crystal & system & functional & remark & shortest bond from adsorbate Si to surface O [Å] & shortest hydrogen bond (O-H···Cl, from the surface's H to the acceptor) [Å] & largest change in Si-Cl bond length on adsorption [Å] & largest change in Si-H bond length on adsorption [Å] \\
\hline
SiH2Cl2 on amorphous Ta2O5 with 4.7 OH/nm² & coverage 0.79 per nm², intact & r2SCAN+rVV10 & one small patch, and a learned potential made the glass; the surface is metastable, as it has a lower form; at best metastable, as a reacted form is lower in r2SCAN+rVV10 & 1.85 & 1.91 & 0.309 & -0.004 \\